formula & method & remark & transition-state Ru–C bond length for the bond being broken [Å] & imaginary frequency of the transition state (magnitude, rigid slab) [cm⁻¹] & net adsorbate charge at the transition state from Bader analysis [e] & change in forward activation energy on including zero-point energy [eV] \\
\hline
elementary step Ru(cyclo[CH$_2$CHCHCHCHCH])(C$_6$H$_6$)(ads) → Ru(C$_6$H$_6$)(ads) + cyclo[CH$_2$CHCHCHCHCH](ads) on the Ru(0001) surface & rev-vdW-DF2 & the barrier may be far too high, as the path may not begin at the reactant's lowest pose & 2.60 & 63 & -0.28 & 0.08 \\